Computed values

Calculations on TiMn<sub>2</sub> Laves phase (double counting: fixed, bands: pbesol, kelvin: 600) with PBEsol+DMFT at 600 K with a fixed double counting, paramagnetic yield an E<sub>g</sub> (DMFT, paramagnetic) of 0.0 eV, a m*/m<sub>DFT</sub> from DMFT of 1.45, an electronic specific heat coefficient γ per formula unit from dynamical mean-field theory of 13.4 mJ/(mol K²), a maximum persistent local moment μ<sub>loc</sub> (one Cartesian component, paramagnetic DMFT) of 0.51 μB and a maximum root-mean-square z component of the instantaneous local moment in DMFT of 2.06 μB.

With PBEsol+DMFT at 600 K with a fixed double counting, paramagnetic, we obtain for trigonal Ti<sub>3</sub>Nb<sub>5</sub>S<sub>12</sub> (space group P321, no. 150) (double counting: fixed, bands: pbesol, kelvin: 600) an E<sub>g</sub> (DMFT, paramagnetic) of 0.0 eV, a m*/m<sub>DFT</sub> from DMFT of 2.42, an electronic specific heat coefficient γ per formula unit from dynamical mean-field theory of 136.8 mJ/(mol K²), a maximum persistent local moment μ<sub>loc</sub> (one Cartesian component, paramagnetic DMFT) of 0.79 μB and a maximum root-mean-square z component of the instantaneous local moment in DMFT of 1.67 μB.

Calculations on tetragonal NiPd<sub>5</sub>Se (space group P4/mmm, no. 123) (u: 4.9, double counting: fixed, bands: r2scan, kelvin: 600) with r2SCAN+DMFT at 600 K with U = 4.9 eV and a fixed double counting, paramagnetic yield an E<sub>g</sub> (DMFT, paramagnetic) of 0.0 eV, a maximum persistent local moment μ<sub>loc</sub> (one Cartesian component, paramagnetic DMFT) of 0.75 μB and a maximum root-mean-square z component of the instantaneous local moment in DMFT of 1.08 μB.

With r2SCAN+DMFT at 600 K, paramagnetic, we obtain for Sr3Ti2VN6 (space group P21/m) (double counting: following, bands: r2scan, kelvin: 600) an E<sub>g</sub> (DMFT, paramagnetic) of 0.0 eV, a m*/m<sub>DFT</sub> from DMFT of 1.27, an electronic specific heat coefficient γ per formula unit from dynamical mean-field theory of 3.8 mJ/(mol K²), a maximum persistent local moment μ<sub>loc</sub> (one Cartesian component, paramagnetic DMFT) of 0.20 μB and a maximum root-mean-square z component of the instantaneous local moment in DMFT of 1.60 μB.